First-principles data

compound	symmetry	method	density of states at the Fermi energy [per eV per atom]
NbCoB	No. 11	r²SCAN	0.41
La2ZnScSe5	No. 36	r²SCAN	0.24
Y3Pt4Ge13	No. 161	r²SCAN	0.27
TiRh3Zn2	No. 123	r²SCAN	0.34
L21 TmCu2In	-	r²SCAN	0.32
Hf2Zr3Al	Pmc21	r²SCAN	0.99
CoPd2Te4	C2/m	r²SCAN	0.58
MgCuAgAu	No. 129	r²SCAN	0.27
La3YS4	Cmmm	r²SCAN	0.54
HfZr5Zn6	No. 65	r²SCAN	0.16
LaRhAsF	P4/nmm	r²SCAN	0.29
Ti6Fe5Ru	No. 71	r²SCAN	0.19
YbNiH3	No. 221	r²SCAN	0.43
Ni9PtGe2	No. 123	r²SCAN	1.13
SbAs2P	Pm	r²SCAN+rVV10	0.096
FeCo2	No. 63	r²SCAN	0.69
Mn4O7F	No. 4	r²SCAN+U	0.048
CaCu5Si2	No. 71	r²SCAN	0.36
Pd4Cu3Al2	No. 164	r²SCAN	0.19
Sr2MnCu3Ge4	No. 115	r²SCAN	0.32
Ti6InAl5	No. 71	r²SCAN	0.71
La3Rh3Zn	Cmcm	r²SCAN	0.64
LiPt2CdH	P4/mmm	r²SCAN	0.20
Ti2CrNi	No. 123	r²SCAN	0.85
Li3Ce2PaSe6	C2/m	r²SCAN	0.45
Ni5RuRh6	No. 65	r²SCAN	1.01
Ca2MgIr2	No. 71	r²SCAN	0.51
Ho5Ga3	No. 193	r²SCAN	0.90
La7Zn3N2	No. 65	r²SCAN	0.65
Ti8Nb2CrSb5	No. 97	r²SCAN	0.81
Sc3FeGa3Sn2	No. 189	r²SCAN	0.14
TiNbGeC	No. 187	r²SCAN	0.62